Hf0.5Zr0.5O2 (polar orthorhombic, No. 29) doped with Sc and Nb on 12.5% and 12.5% of the cation sites respectively, zero stress, one Hf12Zr12Sc4Nb4O64 SQS supercell, best unconstrained minimum-energy path found for switching 32 f.u.
functional: LDA
remark: not checked against measurements
ferroelectric switching barrier: 48.5 meV per formula unit

intermediate species in the vapor-phase ligand exchange of AlH(CH3)2 with AlCl3 producing AlH(CH3)Cl and Al(CH3)Cl2, spin multiplicity 1, containing both the breaking and the forming bonds
functional: r²SCAN-D4//ωB97X-D3(BJ)
remark: not checked against measurements
ΔH(298 K) relative to separated reactants: -124.9 kJ mol⁻¹

S substituting for Al at the Σ9 (221)[1-10] symmetric tilt grain boundary in CsCl-type RuAl, 1.25 solute atoms per nm²
functional: r²SCAN
min. S-Ru interatomic distance, d_min: 2.20 Å
Bader charge of the S solute: -0.75 e
extra boundary-normal displacement of the grains compared with the clean boundary (positive = expansion): 0.01 Å

gaseous SbOBr3, name: tribromooxoantimony
functional: B2GP-PLYP-D3(BJ)//ωB97X-D3(BJ)
remark: not checked against measurements
vertical ionization potential: 10.50 eV
adiabatic IP: 9.87 eV
VEA: 2.08 eV
adiabatic electron affinity EA_ad: 3.18 eV
anion VDE: 3.90 eV

aqueous cleavage of the Si-Si bond of SiH3-SiH3 (a cluster model of silicon) by water (helped by F⁻), adduct-free direct pathway, 1 M etchant, 3 added explicit waters
functional: B3LYP-D4/C-PCM
remark: this method missed its lab check; rough, as its top isn't a saddle
free energy difference at 25 °C between the two points that fix the ωB97M-V barrier (upper minus lower): 120.8 kJ mol⁻¹

P42/nmc tetragonal HfO2, Ba on 3.12% of cation sites, compensating O vacancies on 1.56% of O sites, lattice-matched to the polar phase's (111) plane under -2% biaxial strain, own minimum-energy orientation, cation disorder from a single Hf31BaO63 SQS
functional: LDA
remark: not checked against measurements; the tetragonal cell is distorted, and is tetragonal only on average
min(a_pc, b_pc, c_pc): 5.030 Å
b_pc (a_pc ≤ b_pc ≤ c_pc): 5.042 Å
max(a_pc, b_pc, c_pc): 5.066 Å

formation of SiH* and an adsorbed chlorine atom from SiHCl* on silicon-terminated C49-type TiSi2(021) (Miller indices for a < c < b)
functional: optB88-vdW//rev-vdW-DF2
remark: not checked against measurements
energy of reaction with all species adsorbed separately: -0.56 eV

non-crystalline InGaZnO4 formed by cooling at 270 kelvin per picosecond, O atom (bonded to 2 In and 1 Zn; to 2 In and 2 Zn without the defect; 2.23 Å from the defect) at an O vacancy (charge +2; the missing O was bonded to 2 In and 2 Zn; nearest metals In at 2.4 Å, Zn at 2.4 Å, In at 2.4 Å, Zn at 2.5 Å and Zn at 3.2 Å)
functional: LAK on r²SCAN geometries
remark: such values missed their lab check; a learned potential made the glass
¹⁷O quadrupolar coupling constant C_Q: 4.14 MHz

the transition state of the gas-phase silylation Ir(acac)(CO)2 + SiH2Cl2 → Ir(SiHCl2)(CO)2 + Hacac, singlet path, step 2 of 2; Hacac: acetylacetone (enol), acac: acetylacetonate
functional: ωB97X-D3(BJ)
hydrogen–oxygen distance for the bond that the reaction forms: 1.76 Å
bond order (Mayer) of the H–O bond formed on going from reactants to products: 0.06

ligand exchange in water (C2H7NO + [Ru(H2O)6]³⁺ ⇌ [Ru(C2H7NO)(H2O)4]³⁺ + 2 H2O), ligand, in any protonation state: ethanolamine
functional: r²SCAN-D4/SMD//B3LYP-D4 with 12 explicit outer waters
remark: the same calculation in ωB97M-V/SMD missed its lab check; the method's mean absolute error on like measurements is 1.9 log units
lg K for complex formation at 25 °C: 11.7

amorphous Al2O3 surface bearing 7.2 OH groups per nm², reaction O-H* + butanal → O-(butanal·H)*, in-plane cell area 1.11 nm²
functional: r²SCAN+rVV10
remark: one patch of a glass that a learned potential made; other bonds change too; the slab has a lower form
transition-state Bader charge of the reacting C atom: 1.01 e

α-cristobalite SiO2(101) terminated by 4.9 non-geminal single silanol groups per nm², reaction Zn-O-H* + Hf(NMe2)4 → Zn-O-Hf(NMe2)3* + HNMe2 (next cycle's ligand exchange; following O-H* + ZnMe2 → O-ZnMe* + CH4 and then O-ZnMe* + H2O → O-Zn(OH)* + CH4; the grafted Zn is bonded to one O and one OH of the surface), in-plane supercell area 1.63 nm²
functional: r²SCAN+rVV10
R(H-N) in the transition-state geometry, new bond: 1.44 Å
R(Hf-O) in the transition-state geometry, new bond: 2.12 Å
R(O-H) in the transition-state geometry, bond broken: 1.13 Å
R(Hf-N) in the transition-state geometry, bond broken: 2.22 Å
lower bound on ν‡ (imaginary mode, absolute value): 746 1/cm